Simulation summary

TM run on monoclinic HfS3SeTa in Pm, monoclinic (remark: doubtful: it includes the strain energy of another functional's geometry) finished: formation energy = -1.3 eV per atom
r2SCAN0 run on monoclinic N2Rb2Te in C2/c, monoclinic, neutral missing Rb atom (V_Rb), 30-atom supercell finished: calculated widest gap near the Fermi level = 2.713 eV, calculated gap between filled and empty levels = 0.417 eV, net spin moment of the cell = 1 μB, largest spin moment on one atom = 0.433 μB
GGA-PBEsol run on tetragonal Hf2RuSi2 in P4/mbm, tetragonal finished: formation energy = -0.9 eV per atom
HSE run on orthorhombic BaMgO7Te2 in Ama2, orthorhombic, Na replacing Ba (Na_Ba), 1 in every 4 substituted finished: calculated widest gap near the Fermi level = 3.194 eV, calculated gap between filled and empty levels = 0.368 eV, net spin moment of the cell = 1 μB, largest spin moment on one atom = 0.325 μB